First-principles data

According to r2SCAN with HSE06 band edges, the V_{H} defect in hexagonal LiMg2RuH7 [P63/mmc] (on the 2c lattice site with fractional coordinates 1/3, 2/3, 0.25) (remark: further charges may be stable) has a zero phonon line (hole capture at charge 0) of 3.38 eV, a relaxation energy (hole capture at charge 0) of 1.19 eV, a mean phonon energy (hole capture at charge 0) of 43 meV, a lower bound on the Huang Rhys factor (hole capture at charge 0) of 27.4, a classical barrier to nonradiative capture (hole capture at charge 0) of 1.01 eV and an emission peak if radiative (hole capture at charge 0) of 2.19 eV.